Simulation summary

Within PBEsol, Sc$_3$FeS$_6$ (#148) is found to have an elastic constant C13 of 73.35 GPa, an elastic constant C33 of 133.7 GPa, an elastic constant C44 of 27.35 GPa, a largest spin moment on one atom of 1.101 μB, a Poisson's ratio (Hill average) of 0.359 and a longitudinal speed of sound in a polycrystal of 5.842 km/s.

GaInO3 (R3m) was studied in SCAN, where its formation energy equals -1.63 eV/atom.

CS$_{14}$ (#166) was studied in LDA+SOC, where its electron effective mass equals 0.62 m_e.

Within PBEsol, Ti$_4$B$_2$SnPb (#10) is found to have an elastic Debye temperature of 425.1 K.

aluminium trichloride (#14) (at 8 gigapascals) was studied in LDA, where its electron effective mass equals 0.74 m_e.

ScPt$_5$P (#123) was studied in PBEsol, where its bulk modulus equals 234 GPa.

Fe2CoNiB4 (Amm2) (-1% biaxial strain in the (010) plane) was studied in PBEsol, where its magnetic moment equals 0.16 μB/atom.

Within TASK, K5AuBi2 (R-3m) (remark: doubtful) is found to have a hole mass (harmonic mean over directions) of 1.106 m_e.